Simulation summary

surface reaction N<sub>2</sub>H<sub>4</sub>* → NH<sub>2</sub>NH* + H* over Ru(10-15) in the presence of 1.8 adsorbed acac groups per nm², 1.69 nm² cell, acac: acetylacetonate | harmonic transition-state theory on r2SCAN+rVV10//rev-vdW-DF2 (remark: the same calculation in rev-vdW-DF2 missed its lab check on clean surfaces' barriers) | log10 k<sub>fwd</sub> (s⁻¹) at 200 °C 5.4 | log10 k<sub>fwd</sub> (s⁻¹) at 300 °C 6.8 | log10 k<sub>fwd</sub> (s⁻¹) at 400 °C 7.7 | 300 °C reverse rate constant per site at unit coverages, log10(k/s⁻¹) 3.4